Formula; Space group; Method; Remark; net magnetization [μB per atom]
Cu2SiTe2S; Cmc21; r2SCAN meta-GGA; -; 0.00
rhombohedral Ba₂Ag₂Te₃ (barium silver telluride); R3̄m; SCAN; -; 0.00
Fe3PdN; Pm-3m; r2SCAN meta-GGA; -; 1.76
TiIrZn2; Fm-3m; r2SCAN meta-GGA; -; 0.00
Zr8N7; C2/m; r2SCAN meta-GGA; -; 0.00
monoclinic NbBr₂ (niobium bromide); C2/m; r²SCAN+rVV10; -; 0.00
orthorhombic bismuth metasilicate; Cmc2₁; r2SCAN meta-GGA; -; 0.00
monoclinic Na₂AsS₃; C2/m; r2SCAN meta-GGA; -; 0.00
Pa3Ni4Si4; Immm; r2SCAN meta-GGA; -; 0.00
triclinic Mg₁₄FeSnSi₈O₃₂; P1̄; r²SCANh; the magnetic order is undecided; 0.07
cubic Cu₆CoO₈ (copper cobalt oxide); Fm3̄m; r2SCAN meta-GGA; -; 0.06
trigonal lead tetragermanate (PbGe₄O₉); P321; r2SCAN meta-GGA; -; 0.00
beta-vanadyl sulfate; -; r²SCAN+U; -; 0.00
orthorhombic PrCuGe₂ (praseodymium copper germanide); Cmcm; r²SCAN+rVV10; 4f moments left out; 0.00
tetragonal Mn₅Si₃O₁₂; I4₁/a; r²SCAN+U; the magnetic order is undecided; 1.15
Sr3ZnGa8(SeO3)16; P1; HSE06 hybrid DFT; -; 0.00
Sc6SeS5; C2/m; r²SCAN+rVV10; -; 0.00
tetragonal Co-Pt compound Co₈Pt; I4/mmm; r²SCAN+rVV10; -; 1.72
tetragonal La-In-Bi compound LaIn₂Bi; P4/mmm; r2SCAN meta-GGA; -; 0.00
tetragonal Co-Al compound CoAl₅; I4/mcm; DFT (PBEsol); -; 0.00
cubic Ba₂TbSbO₆; Fm3̄m; r2SCAN meta-GGA; 4f moments left out; 0.00
tetragonal ThMo₂Ge₂C; P4/mmm; r2SCAN meta-GGA; -; 0.00
orthorhombic Sc-Pt-Al compound Sc₁₁Pt₄Al₉; Cmmm; r2SCAN meta-GGA; -; 0.00
Bi2SiS4; R-3m; HSE06+D3; -; 0.00